r2SCAN meta-GGA run on molybdenum [Im-3m], complex of an interstitial O atom and a substitutional S_Mo defect, pair at 2.79 Å in a cell of 108 lattice sites, no bridging host atoms, 5 Mo in the first shell of O finished: distance of the sulfur atom from its nominal lattice position = 0.40 Å